Simulation summary

formula, case, method, remark, shift in bulk-based ionization potential from the bare-slab value (averaged over both surfaces) [eV]
unsupported (-101) nanosheet comprising 8 cationic layers of m-HfO2 (P21/c), with 1 HF taken up on each face per 35 Å² cell, one-shot HSE06 on r2SCAN+rVV10 orbitals and geometries, not checked against measurements; sensitive to the arrangement of H, 0.63